| Formula | System | Theory | Remark | Maxwellian EII rate coefficient at kT_e = 2 eV [m³/s] | Maxwellian EII rate coefficient at kT_e = 3 eV [m³/s] | Maxwellian EII rate coefficient at kT_e = 5 eV [m³/s] | Maxwellian EII rate coefficient at kT_e = 10 eV [m³/s] |
|---|---|---|---|---|---|---|---|
| gaseous Ti(C5Me5) | name: (pentamethylcyclopentadienyl)titanium | binary-encounter-Bethe (BEB) theory on Hartree-Fock orbitals with an ωB97M-V threshold | not checked against measurements; Hartree-Fock's electronic state may differ from DFT's; a ground state's spin is unsure | 4.7e-15 | 1.7e-14 | 6.3e-14 | 2.4e-13 |
| gaseous PMe2(NCO) | name: (isocyanato)dimethylphosphine | binary-encounter-Bethe (BEB) theory on Hartree-Fock orbitals with an ωB97M-V threshold | not checked against measurements | 3.3e-16 | 2.4e-15 | 1.5e-14 | 8.2e-14 |
| gaseous B2Cl4 | name: diboron tetrachloride | binary-encounter-Bethe (BEB) theory on Hartree-Fock orbitals with an ωB97M-V threshold | not checked against measurements | 1.9e-16 | 2.1e-15 | 1.6e-14 | 9.6e-14 |
| gaseous GeH2Et | name: ethyldihydridogermanium | binary-encounter-Bethe (BEB) theory on Hartree-Fock orbitals with an ωB97M-V threshold | not checked against measurements | 4.6e-16 | 2.9e-15 | 1.6e-14 | 7.7e-14 |